Simulation summary

| Compound | Symmetry | System | Method | Formation energy [eV/atom] | expt. |
|---|---|---|---|---|---|
| AlNb3O6 | R-3 | - | DFT-r2SCAN | -2.71 | - |
| PdZrF8 | Pc | - | r2SCAN+rVV10 | -2.70 | - |
| SrGa2GeN4 | Pca21 | - | DFT-r2SCAN | -0.66 | - |
| Ba3Ru2P4 | Immm | - | DFT-r2SCAN | -1.03 | - |
| MoSi3 | Pbcm | - | DFT-r2SCAN | -0.21 | - |
| FeScRuO5 | P-1 | - | r2SCAN+U | -2.14 | - |
| Y2RuO6 | P212121 | - | DFT-r2SCAN | -2.59 | - |
| Ti5O7 | C2/m | - | DFT-r2SCAN | -3.09 | - |
| Zr2Mo2Si | P21/m | - | DFT-r2SCAN | -0.44 | - |
| MoMn3As3 | C2/m | - | r2SCAN+rVV10 | -0.35 | - |
| ZnSnSiO5 | P21/c | - | r2SCAN+rVV10 | -2.26 | - |
| CaC2-type BaC2 | - | - | r2SCAN+rVV10 | -0.08 | formation enthalpy -17.7 kcal/mol, or -0.256 eV/atom (298 K) |
| PrZn3GaN4 | P21/m | NSP calculation | DFT-r2SCAN | -0.47 | - |
| Nd2Tb4O8(O2) | P21/c | - | r2SCAN+rVV10 | -3.59 | - |
| ZnGa2O2 | P21/c | - | DFT-r2SCAN | -1.30 | - |
| Mn5O8 | C2/m | - | DFT-HSE06 | -1.81 | - |
| MnAl3Ge | Pmm2 | - | DFT-r2SCAN | -0.15 | - |
| TiMnH | P4/mmm | no spin | DFT-r2SCAN | -0.15 | - |
| Fe18O27·2H2O | C2 | - | r2SCAN+U+rVV10 | -1.60 | - |
| La2Co2S5 | Pnma | - | r2SCAN+rVV10 | -1.57 | - |
| CoGaSn2Sb3 | P1 | - | r2SCAN+rVV10 | -0.06 | - |
| BeO | P6222 | - | DFT-r2SCAN | -2.53 | BeO (P63mc): formation enthalpy -143.1 kcal/mol, or -3.103 eV/atom (298 K) |
| Li3MgMn4SiAs3 | P4mm | - | DFT-r2SCAN | -0.56 | - |
| GaCrMoTe4 | R3m | - | r2SCAN+rVV10 | -0.32 | - |